First-principles data

SnSiO4 [Cmmm] by r²SCAN => largest Sn–ligand distance in the first coordination shell 2.071 Å
Ag12Sn3Sb [Pmm2], +1.6% uniaxial strain along [001] by r²SCAN => largest Sn–ligand distance in the first coordination shell 3.097 Å, mean lateral strain ε$_{lat}$ -0.592 %
ordered SnS$_{1.25}$Se$_{0.75}$ [Cm], +1.6% uniaxial strain along [100] by GGA-PBEsol => largest Sn–ligand distance in the first coordination shell 2.711 Å, mean lateral strain ε$_{lat}$ -0.362 %
ordered Sn$_{0.125}$Ge$_{0.875}$ [Amm2] by GGA-PBEsol => largest Sn–ligand distance in the first coordination shell 2.597 Å
SnWO5 [Pm], -1.5% biaxial strain in the (001) plane by GGA-PBEsol => largest Sn–ligand distance in the first coordination shell 2.175 Å, strain perpendicular to the (001) plane 0.450 %
Ni$_{3}$Sn$_{2}$Sb$_{2}$ (nickel tin antimonide) [Cm], +2% biaxial strain in the (001) plane by DFT-LDA => largest Sn–ligand distance in the first coordination shell 2.972 Å, strain perpendicular to the (001) plane -1.864 %
Zn2PbSn [Pm], +1% biaxial strain in the (001) plane by GGA-PBE => largest Sn–ligand distance in the first coordination shell 3.122 Å, strain perpendicular to the (001) plane -1.041 %
Ag4CuNiSn2 [Pm], -3.6% biaxial strain in the (010) plane by GGA-PBEsol (remark: doubtful) => largest Sn–ligand distance in the first coordination shell 2.941 Å
ordered Si$_{0.5}$Sn$_{0.5}$ [Imm2] by GGA-PBEsol => largest Sn–ligand distance in the first coordination shell 2.761 Å
K$_{4}$SnO$_{4}$ (potassium orthostannate) [P$\bar{1}$] by GGA-PBEsol => largest Sn–ligand distance in the first coordination shell 1.992 Å
TiSnS$_{4}$ (titanium tin sulfide) [Imma], at 3 GPa by GGA-PBEsol => largest Sn–ligand distance in the first coordination shell 2.576 Å, volume change -5.984 %
Pb2TiSnO6 [Pmm2] by GGA-PBE => largest Sn–ligand distance in the first coordination shell 2.247 Å
SnSi$_{11}$ (tin silicide) [C222] by r²SCAN => largest Sn–ligand distance in the first coordination shell 2.831 Å
Sn$_{3}$CdO$_{4}$ (tin cadmium oxide) [C2/m], +3.6% biaxial strain in the (001) plane by rev-vdW-DF2 => largest Sn–ligand distance in the first coordination shell 2.514 Å, strain perpendicular to the (001) plane -3.391 %
SnSi7C8 [Cm], at 6 GPa by r²SCAN => largest Sn–ligand distance in the first coordination shell 2.115 Å, volume change -2.646 %
ordered Sn$_{0.1}$Ge$_{0.8}$Si$_{0.1}$ [Cm], +3% biaxial strain in the (001) plane by GGA-PBEsol => largest Sn–ligand distance in the first coordination shell 2.679 Å, strain perpendicular to the (001) plane -1.864 %
ordered Sn$_{0.5}$Ge$_{2}$Si$_{0.5}$N$_{4}$ [C2/m], +1.2% biaxial strain in the (010) plane by GGA-PBE => largest Sn–ligand distance in the first coordination shell 2.131 Å, strain perpendicular to the (010) plane -0.490 %